According to PBEsol, the band of the rock of CH3 bonded to Si (the highest in wavenumber of 3 such; one mode per cell) at the reacting site after the step O-H* + HfCl4 → O-HfCl3* + HCl on α-cristobalite SiO$_{2}$(101) with a trimethylsiloxy grafting density of 2.4 nm⁻² and 2.4 OH groups per nm² (1.6 nm² cell) (remark: not checked against measurements; one of several forms of this termination; the product may have lower forms; rough, from few k-points) has an infrared intensity (per cell, summed over both in-plane directions) of 120 km/mol.